Os2Al3 [#139], 0.2 atomic percent excess osmium / r²SCAN + transition-state theory with r²SCAN vibrations (remark: this method missed its lab check on diffusion in compounds; uses lower magnetic states in which it wasn't relaxed; a lower path may exist) / E_a of Al net-transport diffusivity (not tracer) at 300 °C, ⊥ c: 2.99 eV / lg(D_⊥c/(cm²/s)) of Al, net-transport non-tracer diffusivity, T = 100 °C: -42.4 / lg(D_⊥c/(cm²/s)) of Al, net-transport non-tracer diffusivity, T = 300 °C: -28.3 / lg(D_⊥c/(cm²/s)) of Al, net-transport non-tracer diffusivity, T = 400 °C: -24.4 / pre-exponential factor of the net-transport (non-tracer) diffusion coefficient of Al in the basal plane: 0.01 cm²/s / basal-plane activation volume ΔV* of the net-transport diffusion coefficient of Al (not the tracer coefficient): 0.47 atomic volumes
polar orthorhombic (Pca21) HfO2 with Sc on 3.12% of the cation sites and Nb on 3.12% of the cation sites, zero stress, one Hf30ScNbO64 special quasirandom structure (SQS) / GGA-PBEsol (remark: not checked against measurements) / mean electronic dielectric constant: 5.21
the reaction AlH(EtCp)* → AlH* + (EtCp)* on Al/Ni-terminated NiAl(110) / rev-vdW-DF2 (remark: this method missed its lab check) / E_TS − E_IS, with the adsorbed reactant as initial state: 1.55 eV
*CH3CH → *CH3C + *H on NiSi2(111) (Si-terminated) / r²SCAN+rVV10//rev-vdW-DF2 (remark: the same calculation in rev-vdW-DF2 missed its lab check) / E_TS − E_IS, with the adsorbed reactant as initial state: 1.65 eV
a-GaZnO (Ga:Zn = 5:1), O atom (bonded to 3 Ga at 1.83 to 1.97 Å), quenched sample no. 2, free of defects / r²SCAN (remark: such values missed their lab check; a learned potential made the glass) / C_Q (e²qQ/h) of ¹⁷O: 4.97 MHz / electric field gradient asymmetry parameter: 0.35
monoclinic HfO2 [P21/c], Mg on Hf's site, charge 0, C1 symmetry, atom: the defect's Mg, with 7 O as neighbours / r²SCAN / Einstein wavenumber ν̃_E in the stiffest direction with the remaining atoms held fixed: 386 cm-1 / ν̃_E (intermediate-stiffness axis, all other atoms fixed): 279 cm-1 / Einstein wavenumber along the softest principal axis (all other atoms fixed): 270 cm-1
rutile TiO2 with 1 Be for Ti and 2 Ta for Ti in 16 formula units, lowest arrangement found, stress-free, space group Cm, the ideal rutile cell's axes a ≤ b, single domain at 0 K and fixed strain / GGA-PBEsol (remark: the same calculation in r2SCAN+rVV10 missed its lab check; the rutile cell is partly reconstructed; the rutile cell can't hold a distortion that may lower it; the cell is polar, so this may be a frozen ferroelectric's response; undoped rutile TiO2 comes out much too soft) / lowest principal value of the static dielectric constant κ: 106 / second-largest eigenvalue of the total (electronic + ionic) dielectric tensor: 141 / highest principal value of the static permittivity tensor: 288
e + PdH → Pd+ + H- + e (ion-pair production, gas phase) / r²SCAN-D4//ωB97X-D3(BJ) (remark: not checked against measurements; includes a large, rough spin-orbit shift) / thermochemical onset at 0 K: 10.28 eV